- rhombohedral lead metaniobate (#160): r2SCAN electrons per atom (filled shells, O 2p) 4.8, band centre from the valence band top (filled shells, O 2p) -2.27 eV
- V5Rh6Zn (Immm): r2SCAN electrons per atom (filled shells, V 3d) 3.8, band centre from the Fermi level (filled shells, V 3d) -2.10 eV, electrons per atom (filled shells, Rh 4d) 8.3, band centre from the Fermi level (filled shells, Rh 4d) -3.18 eV, electrons per atom (filled shells, Zn 3d) 9.9, band centre from the Fermi level (filled shells, Zn 3d) -7.24 eV